Simulation summary

atomic N on N-precovered Ru(0001) (5.9 N/nm²), simulation cell of 1.02 nm² in the surface plane
functional: r²SCAN+rVV10//rev-vdW-DF2
remark: the same calculation in rev-vdW-DF2 missed its lab check on clean surfaces
formation energy (against NH3(g) and H2(g)): 0.79 eV
change in adsorption energy from the clean surface (positive if weaker): 1.17 eV